Simulation summary

r2SCAN gives N on C's site at the C core of the basal 90° Shockley partial in hexagonal SiC (No. 186) (4H polytype, Burgers vector 1/3⟨1-100⟩, line along ⟨11-20⟩, glide plane (0001), core structure: glide set, with the double-period reconstruction, one defect per 12.3 Å of line) (remark: this method missed its lab check in Si) a binding energy to the dislocation (positive if they attract, charge +1) of 0.52 eV.

HSE06 on r2SCAN geometries gives interstitial Cr at the 90° Shockley partial in Si (Fd-3m) (Burgers vector 1/6⟨112⟩, line along ⟨110⟩, glide plane (111), core structure: glide set, with the double-period reconstruction, one defect per 15.4 Å of line) (remark: the same calculation in r2SCAN missed its lab check) a binding energy to the dislocation (positive if they attract, charge +1) of 0.50 eV.